First-principles data

reaction Ti(CH3CH(CH3)O)* + H* → Ti* + CH3CH(CH3)OH* on Al-terminated Al3Ti(110) by rev-vdW-DF2 (remark: this method puts whole depositions too far uphill) => reaction energy at infinite separation of the adsorbed species 1.53 eV
dissociation of adsorbed CH3CH2CH2 into adsorbed CH3CHCH2 and H on Mo(321) by RPBE//rev-vdW-DF2 (remark: not checked against measurements) => reaction energy at infinite separation of the adsorbed species -0.24 eV
the reaction COOH* → CO* + OH* on Si-terminated tetragonal WSi2(112) by optB88-vdW//rev-vdW-DF2 (remark: not checked against measurements) => reaction energy at infinite separation of the adsorbed species -0.88 eV
bare Ru(0001) slab, reaction Ru(tmm)(CO)3 → Ru(tmm)(CO)2* + CO* (Ru(tmm)(CO)3 = tricarbonyl(trimethylenemethane)ruthenium) at a full inhibitor layer of benzaldehyde (bound by benzaldehyde → C7H5O* + ½ H2; 2.5 per nm²), 1.57 nm² supercell by r2SCAN+rVV10 (remark: not checked against measurements; a spectator ligand has slipped on or left its metal; other bonds change too; the inhibitors move aside, over an unknown barrier) => energy change of reaction from isolated reactants to adsorbed products 0.31 eV
Ti(CH3)(NH)Cl3* + H* → Ti(NH)Cl3* + CH4* on TiN(100) (N/Ti termination) by optB88-vdW//rev-vdW-DF2 (remark: this method puts whole depositions too far uphill) => reaction energy at infinite separation of the adsorbed species -1.46 eV
bare monoclinic ZrO2(-111), ligand transfer O* + SOCl2 → O-SOCl* + Cl*, which hands Cl to a top Zr atom (originally bonded to 6 O), 1.33 nm² cell by ωB97M-V//r2SCAN+rVV10 (remark: not checked against measurements; the ligand ends on another atom) => E(product) − E(separated reactants) -3.50 eV
hydrogenated amorphous silicon carbonitride (SiCN:H) with 39% H (modelled as Si36N22C28H54), reaction Si-N + HF → Si-F + H-N of one molecule with one Si-N bond, at one 1.77 Å bond picked as typical, with the attacked Si bonded to 1 N and 3 C, and the leaving N to 3 Si at angles of 113° and 119° to the bond by r2SCAN on r2SCAN+rVV10 geometries (remark: the same calculation in r2SCAN+rVV10 missed its lab check on reaction energies; the glass is a bond-switching model) => energy change on reaction, starting from the free gas and the gas-free glass (negative when favoured) 0.03 eV
amorphous Si3N4, surface groups: 4.3 NH2/nm² + 4.3 NH/nm², reaction [C5H7O2]* + Ru(dmbd)(CO)3 → [C5H7O2]Ru(dmbd)(CO)2* + CO (Ru(dmbd)(CO)3 = tricarbonyl(2,3-dimethylbutadiene)ruthenium) at a full inhibitor layer of acetylacetone (enol) (bound by Hacac + NH2* → C5H7O2* + NH3; 3.4 per nm²), 1.16 nm² supercell by optB88-vdW//r2SCAN+rVV10 (remark: not checked against measurements; its edge-sharing tetrahedra may be unusually reactive; one patch of a glass that a learned potential made; the slab has a lower form) => energy change of reaction from isolated reactants to adsorbed products 0.28 eV, energy of the separated products relative to the separated reactants 0.57 eV
the reaction CHC(O)O* → CO2* + CH* on Ir(111) by rev-vdW-DF2 (remark: not checked against measurements) => reaction energy at infinite separation of the adsorbed species -0.68 eV
amorphous SiO2 surface with an OH density of 4.1 nm⁻², reaction Si(OH)(OtBu)3 → C12H27O4Si* + H* (by O-H scission, opening one of the surface's Si-O bonds; Si(OH)(OtBu)3 = tris(tert-butoxy)(hydroxy)silane), 1.45 nm² supercell by r2SCAN+rVV10 (remark: not checked against measurements; one patch of a glass that a learned potential made; the slab has a lower form) => reaction energy before product desorption, relative to the separated reactants, with the surface annealed -1.61 eV
the reaction SiBr2Cl2* → SiBr2Cl* + Cl* on Mo/Si-terminated tetragonal MoSi2(110) by optB88-vdW//rev-vdW-DF2 (remark: not checked against measurements) => reaction energy at infinite separation of the adsorbed species -0.54 eV
amorphous Al2O3 surface with an OH density of 7.2 nm⁻², reaction O-H* + GaMe3 → O-GaMe2* + CH4 (GaMe3 = trimethylgallium) at a full inhibitor layer of aniline (bound by aniline + OH* → C6H6N* + H2O; 4.5 per nm²), less one molecule per cell,, 1.11 nm² supercell by optB88-vdW//r2SCAN+rVV10 (remark: not checked against measurements; one patch of a glass that a learned potential made; the slab has a lower form) => energy change of reaction from isolated reactants to adsorbed products -1.19 eV, energy of the separated products relative to the separated reactants -0.94 eV
amorphous HfO2 with 6.7 OH per nm², reaction C6H6N* + H2 → aniline + H* at a full inhibitor layer of aniline (bound by aniline + OH* → C6H6N* + H2O; 4.2 per nm²), 1.19 nm² cell by ωB97M-V//r2SCAN+rVV10 (remark: r2SCAN+rVV10 missed its lab check on layers' densities and losses; one patch of a glass that a learned potential made) => energy change of reaction from isolated reactants to adsorbed products 0.76 eV, energy of the separated products relative to the separated reactants 1.56 eV, gaseous product desorption energy 0.81 eV
reaction Ta(NH3)Cp(CO)2* → TaCp(CO)2* + NH3* on N-terminated ε-TaN(10-11) by r2SCAN+rVV10//rev-vdW-DF2 (remark: this method puts whole depositions too far uphill; a bond is so stretched that an adsorbate may be little more than its pieces; a pose with a barely broken bond is lower) => reaction energy at infinite separation of the adsorbed species -0.88 eV
bare TiSi2 (C54) (001), reaction AcOH → C2H3O2* + H* (by C-H scission; AcOH = acetic acid), 1.57 nm² supercell by RPBE//r2SCAN+rVV10 (remark: not checked against measurements; other bonds change too; the slab has a lower form) => energy change of reaction from isolated reactants to adsorbed products -0.09 eV
reaction Me-amd* → CH3NC(CH3)NCH2* + H* on Ru/Si-terminated CsCl-type RuSi(110), Me-amd: N,N'-dimethylacetamidinate by optB88-vdW//rev-vdW-DF2 (remark: not checked against measurements) => reaction energy at infinite separation of the adsorbed species 0.35 eV
hydroxylated bixbyite In2O3(111) (3.4 bridging OH nm⁻²), reaction O-H* + O-ZnEt* → (O)2Zn* + C2H6 (later ligand exchange; following O-H* + ZnEt2 → O-ZnEt* + C2H6; the grafted Zn is bonded to one O and one OH of the surface), 1.78 nm² surface cell by r2SCAN+rVV10 (remark: not checked against measurements; may be largely strain) => E_rxn to fully separated products 1.31 eV, reaction energy to the adsorbed products, before desorption 0.98 eV, ΔE_des of the gaseous product 0.33 eV
reaction Rh(cod)* + O* → Rh* + cyclo[CH(O)CH2CH2CHCHCH2CH2CH]* on Rh(211), cod: 1,5-cyclooctadiene by optB88-vdW//rev-vdW-DF2 (remark: this method puts whole depositions too far uphill) => reaction energy at infinite separation of the adsorbed species 1.01 eV
bare W(110) slab, reaction ZrCl4 → ZrCl3* + Cl* at a full inhibitor layer of butanethiol (bound by BuSH → C4H9* + S* + ½ H2; 2.7 per nm²), 1.48 nm² supercell by r2SCAN+rVV10 (remark: not checked against measurements; the inhibitors move aside, over an unknown barrier) => energy change of reaction from isolated reactants to adsorbed products -0.92 eV
decomposition step of surface-bound cyclic CCHCH2CHCHCH to cyclic CCHCHCHCHCH plus adsorbed H on Co(0001) by optB88-vdW//rev-vdW-DF2 (remark: not checked against measurements) => reaction energy at infinite separation of the adsorbed species -0.43 eV
clean Si(111) 2×2 surface with Si adatoms, reaction PH3(g) → PH2* + H* (dissociative adsorption; PH2 goes to the Si rest atom and H to the Si adatom) at an adatom and the nearest rest atom (bare Si and bare Si), 1.54 nm² surface cell by rev-vdW-DF2//r2SCAN+rVV10 (remark: not checked against measurements) => energy of the product relative to the separated reactants -1.81 eV
the reaction Al(N(CH3)2)(C2H5)* → Al(C2H5)* + N(CH3)2* on Al/Sc-terminated Al3Sc(111) by RPBE//rev-vdW-DF2 (remark: this method puts whole depositions too far uphill) => reaction energy at infinite separation of the adsorbed species 0.30 eV